Calculated properties

compound; space group; case; functional; remark; result
Tl2Hg2PdCl8; No. 12; n-type conduction; HSE06 + SOC; -; "thermoelectric power at 300 K and a carrier density of 1e+18 cm⁻³ -692 μV K⁻¹; thermoelectric power at 300 K and a carrier density of 1e+19 cm⁻³ -494 μV K⁻¹; thermoelectric power at 300 K and a carrier density of 1e+20 cm⁻³ -294 μV K⁻¹; thermoelectric power at 300 K and a carrier density of 1e+21 cm⁻³ -86 μV K⁻¹"
La5AsTe4; I4/mmm; -; r2SCAN; -; "plasma energy ħω_p 3.9 eV; root-mean-square Fermi velocity 0.58 ×10⁶ m/s; spin-summed density of states at the Fermi energy 0.57 per eV per atom; electron–phonon mass-enhancement parameter λ 0.37; transport e-ph coupling strength (λtr) 0.43; energy below which phonons contribute 50% of the transport coupling constant λtr 10 meV"
Sr2MnZrS5; No. 36; temperature: 600 K; r2SCAN; -; "frequency at 50% cumulative lattice thermal conductivity for 100 nm grains 55 1/cm; frequency at 90% cumulative lattice thermal conductivity for 100 nm grains 157 1/cm"
Sr6HfO8; No. 225; mobile holes (h⁺); HSE06 + SOC; -; "thermoelectric power at 900 K and a carrier density of 1e+18 cm⁻³ 882 μV K⁻¹; thermoelectric power at 900 K and a carrier density of 1e+19 cm⁻³ 684 μV K⁻¹; thermoelectric power at 900 K and a carrier density of 1e+20 cm⁻³ 486 μV K⁻¹; thermoelectric power at 900 K and a carrier density of 1e+21 cm⁻³ 288 μV K⁻¹"
HfTi2Ni3PdAs4; No. 6; n-type conduction; HSE06 + SOC; -; "(S²σ/τ)_max at T = 300 K 3.6 ×10¹⁰ W/(m K² s); (S²σ/τ)_max at T = 600 K 9.8 ×10¹⁰ W/(m K² s); (S²σ/τ)_max at T = 900 K 9.8 ×10¹⁰ W/(m K² s)"
Ca4Al6O12S; No. 217; -; r2SCAN; signs depend on the cell's orientation; electronic part of the linear electro-optic coefficient r41 0.31 pm/V
Ba3Ag2Zn2P4; No. 164; -; r²SCAN+rVV10; -; "average on-site force constant of Ba 74 N/m; average on-site force constant of Ag 86 N/m; average on-site force constant of Zn 56 N/m; average on-site force constant of P 100 N/m"
BaSr2In6O12; No. 174; temperature: 600 K; r2SCAN; -; "third-order anharmonic force in classically sampled thermal configurations as a percent of the harmonic force 24; Γ_4ph as a percentage of Γ_total for heat-carrying phonons 11; off-diagonal contribution to lattice thermal conductivity in percent 24"
ScNbCo2Sb2; No. 31; -; r2SCAN; signs depend on the cell's orientation; "e15 0.66 C/m2; e24 -0.48 C/m2; e31 0.69 C/m2; e32 -0.46 C/m2; e33 0.13 C/m2"
NaLiS; No. 129; temperature: 600 K; r2SCAN; -; "phonon frequency at which cumulative κ_lat reaches 50% of the total 95 1/cm; phonon frequency at which cumulative κ_lat reaches 90% of the total 337 1/cm"
SrCaAs2; No. 189; -; r²SCAN+rVV10; -; "first-neighbor distance r(As–As) 2.50 Å; nearest-neighbour bond length d(Ca–As) 3.02 Å; nearest-neighbour bond length d(Sr–As) 3.12 Å"
orthorhombic BiMnO3; -; -; r²SCAN+U; -; "rms displacement u_rms of O along [100] at T = 298 K 0.092 Å; root-mean-square displacement of oxygen atoms along b at 298 K 0.095 Å; root mean square atomic displacement (O, ∥ c, 298 K) 0.095 Å"
Hg2GeO4; No. 70; -; r²SCAN+rVV10; -; "nearest-neighbour bond length d(Ge–O) 1.76 Å; nearest-neighbour bond length d(Hg–O) 2.07 Å"
Ca4GeP4; P42/nmc; at 300 K; r2SCAN; -; "κL ∥ a (within one 100 nm grain) 2.5 W/(m K); intragrain lattice thermal conductivity along b for a grain size of 100 nm 2.5 W/(m K); single-grain lattice thermal conductivity κl (c axis, 100 nm grain) 2.1 W/(m K)"
TlSbP2S6; P21; electrons; r²SCAN + SOC; -; "thermoelectric power at 600 K and a carrier density of 1e+18 cm⁻³ -679 μV K⁻¹; thermoelectric power at 600 K and a carrier density of 1e+19 cm⁻³ -481 μV K⁻¹; thermoelectric power at 600 K and a carrier density of 1e+20 cm⁻³ -288 μV K⁻¹; thermoelectric power at 600 K and a carrier density of 1e+21 cm⁻³ -119 μV K⁻¹"
Mg4GeSi; No. 166; temperature: 300 K; r2SCAN; -; "lattice heat conductivity 6.9 W/(m K); lattice thermal conductivity κ_pure of isotopically pure material 7.2 W/(m K); lattice thermal conductivity including grain-boundary scattering (100 nm grains) 4.8 W/(m K); lattice thermal diffusivity (D_lat) 3.9 mm²/s; CV 1.77 MJ/(m³ K); heat-capacity-weighted phonon–phonon linewidth in per cent of frequency 1.3"